Calculations on a Si dangling bond (backed by three Si, a centre of the Pb family) near the interface of SiO2 on Si0.75Ge0.25(110) strained to Si (0.9 Å into the Si0.75Ge0.25 from interface 1, total charge +1, reaction: Si-H → bare Si + H in a nearby bond) with HISS (remark: one path at one site in one model; the same calculation in HSE06 missed its lab check) yield an energy of the transition state relative to the neutral passivated site alone and a hole at the valence edge of Si0.75Ge0.25 of 2.78 eV and an energy of the final state relative to the neutral passivated site alone and a hole at the valence edge of Si0.75Ge0.25 of 1.89 eV.